| crystal | symmetry | theory | remark | largest atomic moment [μB] | magnetisation [T] | size of the spin polarisation at Fermi level [%] | lead of parallel spins over the best other order [meV per magnetic atom] |
|---|---|---|---|---|---|---|---|
| Al2NbN4H2 | P63/mmc | r2SCAN | the magnetic order is undecided | 0.38 | 0.11 | 76 | -1 |